Calculated properties

Q: What does HSE give for a vanadium dopant on a Zr site in HfO8TiZr2 (C222, No. 21) (V doping level: 25%) (remark: doubtful)?
A: The calculated widest gap near the Fermi level is 3.146 eV.